Crystal  Symmetry  System  Theory  Remark  Result
ZrTiTe2Se2  P2/m  -  r²SCAN+D3(BJ)  -  calculated band gap 0.00 eV
manganese platinum oxide (MnPt3O8)  -  substitutional Cr impurity at the Pt site in a sheet, 1 in 9  LDA+U  -  ionization energy 7.41 eV
Cd2Mg2S3Te  Cmmm  neutral S vacancy (next to 2 Cd and 4 Mg), 32-atom cell  DFT (PBEsol)  -  mean outward shift of the defect site's first shell of neighbours 0.275 Å; largest shift of a host atom 0.363 Å
Mo2Se2TaTe4  P3m1  neutral Mo antisite on the Ta site, 36-atom cell  r²SCAN+rVV10  -  density of states within about 0.4 eV of the Fermi level 0.464 states/eV per atom
Ba4Au3 intermetallic  -  (10-11) thin film, about 9 Å thick  DFT (PBEsol)  -  lattice constant a 5.518 Å; lattice constant b 18.50 Å; mean distance to the nearest neighbour 3.200 Å; height between the outermost atoms 8.274 Å
strontium iridium germanide (SrIrGe3)  I4mm  (100) slab, 13.3 Å film  HSE06 hybrid DFT  -  work function 3.90 eV
Ca3Ni2Ga4 intermetallic  C2/m  (010) slab, 8.6 Å film  r2SCAN meta-GGA  -  density of states within about 0.2 eV of the Fermi level 0.489 states/eV per atom
MgAgZn2Se4  I-42m  Cu substituting for Zn, 1 in 8  r2SCAN meta-GGA  -  density of states within about 0.4 eV of the Fermi level 0.538 states/eV per atom
scandium tin antimonide (Sc8SnSb5)  I-4  neutral Ar interstitial defect, 28-atom cell, from the pure elements  r²SCAN+rVV10+SOC  doubtful: it includes the strain energy of another functional's geometry  formation energy 5.56 eV
LaRhIn2 intermetallic  Cmcm  substitutional Co impurity at the Rh site, 1 in 8  HSE06 hybrid DFT  -  substitution energy 2.33 eV
lanthanum silver tin sulfide (La3AgSnS7)  P6_3  -  GW (G₀W₀@r²SCAN)  -  calculated widest gap near the Fermi level 3.612 eV; calculated gap between filled and empty levels 3.612 eV
Ba6Sr5CaMg4  C2/m  -  r2SCAN meta-GGA  -  formation energy -0.02 eV/atom
ZrTi2Mn intermetallic  P4/mmm  (110) slab, 6.4 Å film  PET-OMat-S (machine-learned potential)  -  surface energy 1.68 J/m2
yttrium nickel arsenide (Y5Ni2As)  Fmmm  -  optPBE-vdW  -  density of states within about 0.4 eV of the Fermi level 0.930 states/eV per atom
titanium oxide (Ti4O5)  I4/m  substitutional Sb impurity at the Ti site, 1 in 16  DFT (PBEsol)  -  substitution energy 6.64 eV
MoWCo3Pt4 intermetallic  Cm  -  PET-OMat-S (machine-learned potential)  -  formation energy -0.18 eV/atom